First-principles data

We ran r2SCAN meta-GGA on an O atom (bonded to 2 In and 2 Ga; 2.74 Å from the defect) at interstitial H (charge -1; as a hydroxyl; nearest metals Ga at 2.3 Å, Ga at 2.6 Å, In at 2.6 Å, Ga at 2.6 Å and In at 2.7 Å) in amorphous In-Ga mixed oxide with a molar In-to-Ga ratio of 1:1 (remark: not checked against measurements; a learned potential made the glass; metals trap two of the electrons, and in HSE06 such forms are almost never as stable as charge +1; includes a lasting rearrangement of the glass; without the cell's charged background, about 0.2 eV higher per unit of positive charge; with the core hole its sign may differ) and found that its initial-state O 1s binding-energy shift (relative to its element's mean in the defect-free film) is 0.01 eV and its initial-state O 1s binding-energy shift (relative to the same atom without the defect) is 0.06 eV.
When an O atom (bonded to 3 In; 3.32 Å from the defect) at interstitial H (charge -1; as H on metal; nearest metals In at 1.9 Å, In at 2.0 Å, Zn at 2.7 Å, In at 3.2 Å and In at 3.4 Å) in amorphous In-Zn mixed oxide with a molar In-to-Zn ratio of 5:1 is calculated with r2SCAN meta-GGA (remark: not checked against measurements; a learned potential made the glass; usually not the lowest form at this charge; without the cell's charged background, about 0.2 eV higher per unit of positive charge; with the core hole its sign may differ), the initial-state O 1s binding-energy shift (relative to its element's mean in the defect-free film) is -0.59 eV and the initial-state O 1s binding-energy shift (relative to the same atom without the defect) is -0.17 eV.
When an O atom (bonded to 3 In and 1 Ga; 3.18 Å from the defect) at an O vacancy (charge +2; the missing O was bonded to 3 In; nearest metals In at 2.4 Å, In at 2.6 Å, In at 2.8 Å, In at 2.8 Å and Ga at 2.9 Å) in amorphous In-Ga mixed oxide with a molar In-to-Ga ratio of 3:1 is calculated with r2SCAN meta-GGA (remark: not checked against measurements; a learned potential made the glass; without the cell's charged background, about 0.2 eV higher per unit of positive charge; with the core hole its sign may differ), the initial-state O 1s binding-energy shift (relative to its element's mean in the defect-free film) is 0.63 eV and the initial-state O 1s binding-energy shift (relative to the same atom without the defect) is 0.02 eV.
We ran r2SCAN meta-GGA on an O atom (neighbours Zn at 1.88 Å (which has 4 O), Zn at 2.02 Å (4 O), Zn at 2.03 Å (4 O), In at 2.31 Å (4 O); 2.54 Å from the defect) at an O vacancy holding one H (charge -1; as H on metal; the missing O was bonded to 2 In, 1 Ga and 1 Zn; nearest metals In at 1.8 Å, Zn at 1.9 Å, Ga at 2.3 Å, In at 2.6 Å and Zn at 3.0 Å) in amorphous InGaZnO4 (a-InGaZnO4) (remark: not checked against measurements; a learned potential made the glass; it may ionize in a larger cell; metals trap two of the electrons, and in HSE06 such forms are almost never as stable as charge +1; without the cell's charged background, about 0.2 eV higher per unit of positive charge; with the core hole its sign may differ) and found that its initial-state O 1s binding-energy shift (relative to its element's mean in the defect-free film) is -0.54 eV and its initial-state O 1s binding-energy shift (relative to the same atom without the defect) is -0.65 eV.
When an O atom (bonded to 4 Ga; 2.98 Å from the defect) at interstitial H (charge -1; as H on metal; nearest metals Ga at 1.5 Å, Ga at 2.6 Å, Ga at 2.6 Å, Ga at 2.7 Å and Ga at 3.4 Å) in amorphous Ga2O3 (a-Ga2O3) is calculated with r2SCAN meta-GGA (remark: not checked against measurements; a learned potential made the glass; usually not the lowest form at this charge; without the cell's charged background, about 0.2 eV higher per unit of positive charge; with the core hole its sign may differ), the initial-state O 1s binding-energy shift (relative to its element's mean in the defect-free film) is -0.13 eV and the initial-state O 1s binding-energy shift (relative to the same atom without the defect) is 0.07 eV.
When an O atom (bonded to 2 Ga and 1 Zn; 2.38 Å from the defect) at an O vacancy holding one H (charge -1; as H on metal; the missing O was bonded to 2 Ga and 2 Zn; nearest metals Zn at 1.6 Å, Ga at 1.8 Å, Ga at 2.1 Å, Zn at 2.2 Å and Ga at 3.2 Å) in amorphous Ga-Zn mixed oxide with a molar Ga-to-Zn ratio of 5:1 is calculated with r2SCAN meta-GGA (remark: not checked against measurements; a learned potential made the glass; metals trap two of the electrons; without the cell's charged background, about 0.2 eV higher per unit of positive charge; with the core hole its sign may differ), the initial-state O 1s binding-energy shift (relative to its element's mean in the defect-free film) is 0.21 eV and the initial-state O 1s binding-energy shift (relative to the same atom without the defect) is -0.18 eV.
We ran r2SCAN meta-GGA on an O atom (bonded to 3 In and 1 Zn; 3.79 Å from the defect) at an O vacancy (charge 0; the missing O was bonded to 3 In and 1 Zn; nearest metals In at 1.8 Å, In at 2.1 Å, Zn at 2.4 Å, In at 2.4 Å and Ga at 2.9 Å) in amorphous In-Ga-Zn oxide (In:Ga:Zn = 3:1:1) (remark: not checked against measurements; a learned potential made the glass; with the core hole its sign may differ) and found that its initial-state O 1s binding-energy shift (relative to its element's mean in the defect-free film) is -0.01 eV and its initial-state O 1s binding-energy shift (relative to the same atom without the defect) is 0.20 eV.
We ran r2SCAN meta-GGA on an O atom (bonded to 3 In and 1 Zn; to 4 In without the defect; 3.33 Å from the defect) at an O vacancy holding one H (charge -1; as H on metal; the missing O was bonded to 3 In; nearest metals In at 1.9 Å, In at 2.0 Å, In at 2.7 Å, Zn at 3.0 Å and Zn at 3.1 Å) in amorphous In-Zn mixed oxide with a molar In-to-Zn ratio of 2:1 (remark: not checked against measurements; a learned potential made the glass; it may ionize in a larger cell; metals trap two of the electrons, and in HSE06 such forms are almost never as stable as charge +1; without the cell's charged background, about 0.2 eV higher per unit of positive charge; with the core hole its sign may differ) and found that its initial-state O 1s binding-energy shift (relative to its element's mean in the defect-free film) is -0.36 eV and its initial-state O 1s binding-energy shift (relative to the same atom without the defect) is -0.27 eV.
When an O atom (bonded to 2 In and 2 Zn; 3.23 Å from the defect) at an O vacancy holding one H (charge +1; as H on metal; the missing O was bonded to 1 In and 3 Zn; nearest metals Zn at 2.1 Å, Zn at 2.2 Å, Zn at 2.4 Å, In at 2.4 Å and Zn at 3.1 Å) in amorphous In-Zn mixed oxide with a molar In-to-Zn ratio of 1:5 is calculated with r2SCAN meta-GGA (remark: not checked against measurements; a learned potential made the glass; without the cell's charged background, about 0.2 eV higher per unit of positive charge; with the core hole its sign may differ), the initial-state O 1s binding-energy shift (relative to its element's mean in the defect-free film) is 0.80 eV and the initial-state O 1s binding-energy shift (relative to the same atom without the defect) is 0.67 eV.
We ran r2SCAN meta-GGA on an O atom (neighbours Zn at 1.89 Å (which has 4 O), Zn at 1.93 Å (4 O), Zn at 2.09 Å (4 O), In at 2.11 Å (5 O)) in amorphous In-Zn mixed oxide with a molar In-to-Zn ratio of 1:3 (pristine, quenched model 6) (remark: not checked against measurements; a learned potential made the glass) and found that its initial-state O 1s binding-energy shift (relative to its element's mean in the defect-free film) is -0.15 eV.
When an O atom (bonded to 3 Ga; 2.66 Å from the defect) at an O vacancy (charge 0; the missing O was bonded to 2 Ga and 1 Zn; nearest metals Ga at 1.7 Å, Zn at 1.9 Å, Ga at 2.9 Å, Ga at 3.0 Å and Ga at 3.6 Å) in amorphous Ga-Zn oxide (Ga:Zn = 1:1) is calculated with r2SCAN meta-GGA (remark: not checked against measurements; a learned potential made the glass; includes a lasting rearrangement of the glass; with the core hole its sign may differ), the initial-state O 1s binding-energy shift (relative to its element's mean in the defect-free film) is 0.78 eV and the initial-state O 1s binding-energy shift (relative to the same atom without the defect) is 0.03 eV.
We ran r2SCAN meta-GGA on an O atom (of a hydroxyl; neighbours Ga at 2.02 Å (which has 5 O), In at 2.17 Å (6 O), Zn at 2.23 Å (4 O); H at 0.969 Å; 0.97 Å from the defect) at interstitial H (charge -1; as a hydroxyl; nearest metals Ga at 2.5 Å, Zn at 2.7 Å, In at 2.7 Å, Ga at 3.0 Å and In at 3.0 Å) in amorphous indium gallium zinc oxide with an atomic ratio of In:Ga:Zn = 1:4:1 (remark: not checked against measurements; a learned potential made the glass; it may ionize in a larger cell; metals trap two of the electrons, and in HSE06 such forms are almost never as stable as charge +1; includes a lasting rearrangement of the glass; without the cell's charged background, about 0.2 eV higher per unit of positive charge; with the core hole its sign may differ) and found that its initial-state O 1s binding-energy shift (relative to its element's mean in the defect-free film) is 0.90 eV and its initial-state O 1s binding-energy shift (relative to the same atom without the defect) is 0.69 eV.
We ran r2SCAN meta-GGA on an O atom (bonded to 2 In and 1 Ga; 3.02 Å from the defect) at an O vacancy (charge 0; the missing O was bonded to 4 In; nearest metals In at 1.6 Å, In at 2.2 Å, In at 2.2 Å, In at 2.6 Å and In at 3.6 Å) in amorphous In-Ga oxide (In:Ga = 2:1) (remark: not checked against measurements; a learned potential made the glass; with the core hole its sign may differ) and found that its initial-state O 1s binding-energy shift (relative to its element's mean in the defect-free film) is -0.69 eV and its initial-state O 1s binding-energy shift (relative to the same atom without the defect) is 0.09 eV.
We ran r2SCAN meta-GGA on an O atom (bonded to 2 In and 2 Ga; 3.89 Å from the defect) at an O vacancy (charge +2; the missing O was bonded to 2 In and 2 Zn; nearest metals Zn at 2.1 Å, In at 2.2 Å, In at 2.6 Å, Zn at 2.8 Å and Zn at 3.1 Å) in amorphous indium gallium zinc oxide with an atomic ratio of In:Ga:Zn = 5:1:6 (remark: not checked against measurements; a learned potential made the glass; without the cell's charged background, about 0.2 eV higher per unit of positive charge; with the core hole its sign may differ) and found that its initial-state O 1s binding-energy shift (relative to its element's mean in the defect-free film) is 1.18 eV and its initial-state O 1s binding-energy shift (relative to the same atom without the defect) is 0.25 eV.
When an O atom (bonded to 1 In and 2 Ga; 4.00 Å from the defect) at an O vacancy holding one H (charge +1; as H on metal; the missing O was bonded to 1 In, 1 Ga and 1 Zn; nearest metals In at 1.7 Å, Zn at 2.1 Å, Ga at 2.4 Å, In at 3.2 Å and In at 3.4 Å) in amorphous In-Ga-Zn oxide (In:Ga:Zn = 2:3:1) is calculated with r2SCAN meta-GGA (remark: not checked against measurements; a learned potential made the glass; includes a lasting rearrangement of the glass; without the cell's charged background, about 0.2 eV higher per unit of positive charge; with the core hole its sign may differ), the initial-state O 1s binding-energy shift (relative to its element's mean in the defect-free film) is -0.36 eV and the initial-state O 1s binding-energy shift (relative to the same atom without the defect) is 0.01 eV.
We ran r2SCAN meta-GGA on an O atom (of a hydroxyl; neighbours In at 2.21 Å (which has 6 O), In at 2.22 Å (5 O), In at 2.55 Å (4 O); H at 0.969 Å; 0.97 Å from the defect) at interstitial H (charge -1; as a hydroxyl; nearest metals In at 2.6 Å, Ga at 2.6 Å, In at 2.6 Å, In at 2.6 Å and Ga at 2.9 Å) in amorphous indium gallium zinc oxide with an atomic ratio of In:Ga:Zn = 3:2:1 (remark: not checked against measurements; a learned potential made the glass; it may ionize in a larger cell; metals trap two of the electrons, and in HSE06 such forms are almost never as stable as charge +1; without the cell's charged background, about 0.2 eV higher per unit of positive charge; with the core hole its sign may differ) and found that its initial-state O 1s binding-energy shift (relative to its element's mean in the defect-free film) is 0.59 eV and its initial-state O 1s binding-energy shift (relative to the same atom without the defect) is 1.00 eV.
When an O atom (bonded to 4 Zn; 3.81 Å from the defect) at an O vacancy (charge +2; the missing O was bonded to 1 Ga and 3 Zn; nearest metals Zn at 2.5 Å, Zn at 2.7 Å, Zn at 2.8 Å, Zn at 2.9 Å and Ga at 3.0 Å) in amorphous Ga-Zn oxide (Ga:Zn = 1:2) is calculated with r2SCAN meta-GGA (remark: not checked against measurements; a learned potential made the glass; includes a lasting rearrangement of the glass; without the cell's charged background, about 0.2 eV higher per unit of positive charge; with the core hole its sign may differ), the initial-state O 1s binding-energy shift (relative to its element's mean in the defect-free film) is -0.04 eV and the initial-state O 1s binding-energy shift (relative to the same atom without the defect) is 0.09 eV.
We ran r2SCAN meta-GGA on an O atom (bonded to 3 Ga; 3.00 Å from the defect) at an O vacancy holding one H (charge +1; as H on metal; the missing O was bonded to 2 Ga and 1 Zn; nearest metals Ga at 1.7 Å, Zn at 1.8 Å, Ga at 3.0 Å, Zn at 3.3 Å and Ga at 3.5 Å) in amorphous Ga-Zn mixed oxide with a molar Ga-to-Zn ratio of 2:1 (remark: not checked against measurements; a learned potential made the glass; without the cell's charged background, about 0.2 eV higher per unit of positive charge; with the core hole its sign may differ) and found that its initial-state O 1s binding-energy shift (relative to its element's mean in the defect-free film) is -0.16 eV and its initial-state O 1s binding-energy shift (relative to the same atom without the defect) is 0.01 eV.
When an O atom (bonded to 1 In and 3 Ga; 3.01 Å from the defect) at interstitial H (charge +1; as a hydroxyl; nearest metals Ga at 2.3 Å, In at 2.6 Å, Ga at 2.7 Å, In at 2.9 Å and In at 2.9 Å) in amorphous In-Ga mixed oxide with a molar In-to-Ga ratio of 1:5 is calculated with r2SCAN meta-GGA (remark: not checked against measurements; a learned potential made the glass; without the cell's charged background, about 0.2 eV higher per unit of positive charge; with the core hole its sign may differ), the initial-state O 1s binding-energy shift (relative to its element's mean in the defect-free film) is 0.91 eV and the initial-state O 1s binding-energy shift (relative to the same atom without the defect) is 0.10 eV.
We ran r2SCAN meta-GGA on an O atom (bonded to 2 In and 1 Ga; to 1 In and 2 Ga without the defect; 3.31 Å from the defect) at interstitial H (charge -1; as a hydroxyl; nearest metals Ga at 2.5 Å, Ga at 2.5 Å, In at 2.6 Å, In at 2.7 Å and In at 2.8 Å) in amorphous indium gallium zinc oxide with an atomic ratio of In:Ga:Zn = 4:1:1 (remark: not checked against measurements; a learned potential made the glass; the structure isn't a minimum in HSE06; metals trap two of the electrons, and in HSE06 such forms are almost never as stable as charge +1; without the cell's charged background, about 0.2 eV higher per unit of positive charge; with the core hole its sign may differ) and found that its initial-state O 1s binding-energy shift (relative to its element's mean in the defect-free film) is 0.21 eV and its initial-state O 1s binding-energy shift (relative to the same atom without the defect) is 0.28 eV.
When an O atom (bonded to 2 Ga and 2 Zn; 2.82 Å from the defect) at an O vacancy with one H 3.1 Å away (charge -1; as H on metal; the missing O was bonded to 1 Ga and 2 Zn; the metals nearest to the vacant site are Zn at 1.6 Å, Ga at 1.6 Å, Zn at 2.2 Å, Zn at 2.6 Å and In at 3.3 Å) in amorphous indium gallium zinc oxide with an atomic ratio of In:Ga:Zn = 2:1:1 is calculated with r2SCAN meta-GGA (remark: not checked against measurements; a learned potential made the glass; the structure isn't a minimum in HSE06; it may ionize in a larger cell; metals trap two of the electrons, and in HSE06 such forms are almost never as stable as charge +1; without the cell's charged background, about 0.2 eV higher per unit of positive charge; with the core hole its sign may differ), the initial-state O 1s binding-energy shift (relative to its element's mean in the defect-free film) is 0.92 eV and the initial-state O 1s binding-energy shift (relative to the same atom without the defect) is -0.04 eV.
When an O atom (of a hydroxyl; neighbours Zn at 2.06 Å (which has 4 O), In at 2.20 Å (6 O), In at 2.32 Å (6 O); H at 0.983 Å; 0.98 Å from the defect) at interstitial H (charge +1; as a hydroxyl; nearest metals Zn at 2.4 Å, Ga at 2.4 Å, In at 2.6 Å, In at 2.6 Å and In at 2.7 Å) in amorphous indium gallium zinc oxide with an atomic ratio of In:Ga:Zn = 1:2:1 is calculated with r2SCAN meta-GGA (remark: not checked against measurements; a learned potential made the glass; without the cell's charged background, about 0.2 eV higher per unit of positive charge; with the core hole its sign may differ), the initial-state O 1s binding-energy shift (relative to its element's mean in the defect-free film) is 1.02 eV and the initial-state O 1s binding-energy shift (relative to the same atom without the defect) is 1.40 eV.
When an O atom (bonded to 1 Ga and 2 Zn; 3.76 Å from the defect) at interstitial H (charge +1; as a hydroxyl; nearest metals Zn at 2.5 Å, Zn at 2.5 Å, Ga at 2.7 Å, Zn at 2.9 Å and Zn at 3.3 Å) in amorphous Ga-Zn mixed oxide with a molar Ga-to-Zn ratio of 1:5 is calculated with r2SCAN meta-GGA (remark: not checked against measurements; a learned potential made the glass; without the cell's charged background, about 0.2 eV higher per unit of positive charge; with the core hole its sign may differ), the initial-state O 1s binding-energy shift (relative to its element's mean in the defect-free film) is -0.07 eV and the initial-state O 1s binding-energy shift (relative to the same atom without the defect) is 0.15 eV.
When an O atom (bonded to 1 In and 2 Ga; to 2 In and 2 Ga without the defect; 1.82 Å from the defect) at an O vacancy (charge +2; the missing O was bonded to 1 In and 2 Ga; nearest metals Ga at 2.1 Å, In at 2.1 Å, Ga at 2.2 Å, Ga at 2.6 Å and Ga at 3.4 Å) in amorphous In-Ga mixed oxide with a molar In-to-Ga ratio of 1:2 is calculated with r2SCAN meta-GGA (remark: not checked against measurements; a learned potential made the glass; without the cell's charged background, about 0.2 eV higher per unit of positive charge; with the core hole its sign may differ), the initial-state O 1s binding-energy shift (relative to its element's mean in the defect-free film) is 0.04 eV and the initial-state O 1s binding-energy shift (relative to the same atom without the defect) is 0.32 eV.
We ran r2SCAN meta-GGA on an O atom (bonded to 1 Ga and 2 Zn; 3.01 Å from the defect) at an O vacancy (charge +2; the missing O was bonded to 1 Ga and 3 Zn; nearest metals Zn at 2.3 Å, Zn at 2.5 Å, Zn at 2.6 Å, Ga at 2.8 Å and Zn at 3.2 Å) in amorphous indium gallium zinc oxide with an atomic ratio of In:Ga:Zn = 1:3:6 (remark: not checked against measurements; a learned potential made the glass; includes a lasting rearrangement of the glass; without the cell's charged background, about 0.2 eV higher per unit of positive charge; with the core hole its sign may differ) and found that its initial-state O 1s binding-energy shift (relative to its element's mean in the defect-free film) is -0.17 eV and its initial-state O 1s binding-energy shift (relative to the same atom without the defect) is 0.09 eV.
When an O atom (bonded to 4 Zn; 3.66 Å from the defect) at an O vacancy (charge 0; the missing O was bonded to 4 Zn; nearest metals Zn at 1.4 Å, Zn at 1.6 Å, Zn at 1.7 Å, Zn at 2.3 Å and Zn at 3.1 Å) in amorphous In-Zn oxide (In:Zn = 1:2) is calculated with r2SCAN meta-GGA (remark: not checked against measurements; a learned potential made the glass; with the core hole its sign may differ), the initial-state O 1s binding-energy shift (relative to its element's mean in the defect-free film) is 0.09 eV and the initial-state O 1s binding-energy shift (relative to the same atom without the defect) is -0.03 eV.
We ran r2SCAN meta-GGA on an O atom (bonded to 1 In, 2 Ga and 1 Zn; 3.30 Å from the defect) at an O vacancy with one H 3.7 Å away (charge +1; as H on metal; the missing O was bonded to 3 In and 2 Zn; the metals nearest to the vacant site are Zn at 2.2 Å, In at 2.2 Å, In at 2.3 Å, In at 2.5 Å and Zn at 2.5 Å) in amorphous indium gallium zinc oxide with an atomic ratio of In:Ga:Zn = 2:1:3 (remark: not checked against measurements; a learned potential made the glass; without the cell's charged background, about 0.2 eV higher per unit of positive charge; with the core hole its sign may differ) and found that its initial-state O 1s binding-energy shift (relative to its element's mean in the defect-free film) is 0.72 eV and its initial-state O 1s binding-energy shift (relative to the same atom without the defect) is 0.00 eV.